r2SCAN+U+rVV10 shifted to the HSE06 gap gives Fe(HF2)F2 (C2/c) a long-wavelength refractive index of 1.54, an electronic part of the relative permittivity (ε_el) of 2.37, an index of refraction at 589 nm of 1.56, a long-wavelength Δn of 0.074, a birefringence Δn at 589 nm of 0.078 and an Abbe number of 40.
r2SCAN shifted to the HSE06 gap gives PbCdTeO6 (P-31c) a long-wavelength refractive index of 2.06, an electronic part of the relative permittivity (ε_el) of 4.23, an index of refraction at 589 nm of 2.14, a long-wavelength Δn of 0.103, a birefringence Δn at 589 nm of 0.090 and a direct absorption edge (α = 1 μm⁻¹) of 2.59 eV.
r2SCAN shifted to the HSE06 gap gives TiPtSi (F-43m) a long-wavelength refractive index of 3.81, an electronic part of the relative permittivity (ε_el) of 14.5, an index of refraction at 589 nm of 4.57, a direct absorption edge (α = 1 μm⁻¹) of 2.66 eV, a calculated blueshift of the absorption onset from the bandgap of 0.99 eV and a direct absorption edge (α = 10 μm⁻¹) of 2.73 eV.
r2SCAN+rVV10 shifted to the HSE06 gap gives Rb3ClF2 (Immm) a long-wavelength refractive index of 1.48, an electronic part of the relative permittivity (ε_el) of 2.20, an index of refraction at 589 nm of 1.49, a long-wavelength Δn of 0.005, a birefringence Δn at 589 nm of 0.005 and an Abbe number of 64.